Formula & Case & Method & Length of the shortest N-H···O H-bond, measured from the adsorbate H atom to the acceptor [Å] \\
\hline
HNMe2 adsorbed on hydroxylated MgO(111), with 13.1 bridging OH per nm² & not dissociated, surface concentration 1.09E14 cm-2 & r²SCAN+rVV10 & 2.22 \\